{"compound": "bare Ru(0001)", "system": "reaction HexSH → C6H13S* + H* (HexSH = hexanethiol), 1.01 nm² cell, gas at 10 Pa", "method": "transition-state theory on r2SCAN+rVV10", "remark": "this method missed its lab check on sticking probabilities; an upper limit; no saddle was found", "log10(net TOF / s⁻¹) at 150 °C, without competing reactions": 4.4, "log10(net TOF / s⁻¹) at 250 °C, without competing reactions": 4.3, "log10(net TOF / s⁻¹) at 350 °C, without competing reactions": 4.3, "log10(net TOF / s⁻¹) at 450 °C, without competing reactions": 4.3}